DFT results

Formula & Space group & System & Theory & Result \\
\hline
Pd2AcSi2(112) surface & I4/mmm & - & RPBE & DFT (RPBE) adsorption energy for H* -0.38 eV; adsorption energy of CO calculated with the RPBE functional -0.65 eV; relative adsorption energy Ead(H) − Ead(CO) at the RPBE level 0.27 eV \\
MgMnAu5Zn3 & R3m & (0001) surface & RPBE & DFT (RPBE) adsorption energy for H* 0.29 eV; adsorption energy of CO calculated with the RPBE functional -0.12 eV; relative adsorption energy Ead(H) − Ead(CO) at the RPBE level 0.41 eV \\
CaCuAl2 & Cmcm & (010) surface & RPBE & DFT (RPBE) adsorption energy for H* -0.37 eV; DFT (RPBE) adsorption energy for N* -0.59 eV; RPBE adsorption energy difference E_ads(H) − E_ads(N) 0.22 eV \\
Ag7CuPd2(21-1) surface & Pm & - & RPBE & DFT (RPBE) adsorption energy for H* -0.11 eV \\
Sn2Cu2ZrMg(001) surface & P-4m2 & - & RPBE & DFT (RPBE) adsorption energy for H* -0.76 eV \\
RhErGe(101) surface & Pnma & - & RPBE & DFT (RPBE) adsorption energy for H* -0.60 eV; adsorption energy of CH3 calculated with the RPBE functional 0.46 eV; relative adsorption energy Ead(H) − Ead(CH3) at the RPBE level -1.07 eV \\
NpTe2 & P4/nmm & (001) surface & RPBE & DFT (RPBE) adsorption energy for H* 1.09 eV; adsorption energy of CO calculated with the RPBE functional -0.38 eV; relative adsorption energy Ead(H) − Ead(CO) at the RPBE level 1.47 eV \\
CoFeP4(110) surface & P2/m & - & RPBE & DFT (RPBE) adsorption energy for H* -0.33 eV \\